Calculated properties

When the gas-phase ligand-exchange TS for ZrCl4 + BBr3 → ZrBrCl3 + BBr2Cl (spin multiplicity 1, reaction step 1/2) is calculated with ωB97X-D3(BJ), the B-Cl bond distance (bond that forms during the reaction) is 2.44 angstrom and the B-Cl Mayer bond order (bond formed by the reaction) is 0.32.
We ran ωB97X-D3(BJ) on the gas-phase TS for protolytic formation of BCl(OCH3)2 from BCl2OCH3 and CH3OH with release of HCl (on the singlet surface) and found that its length of the B-Cl bond being cleaved is 2.40 angstrom, its B-Cl Mayer bond order (breaking bond) is 0.49, its length of the H-O bond being cleaved is 1.11 angstrom, its H-O Mayer bond order (breaking bond) is 0.56, its length of the developing boron–oxygen bond is 1.49 angstrom and its B–O Mayer bond order (forming bond) is 0.91.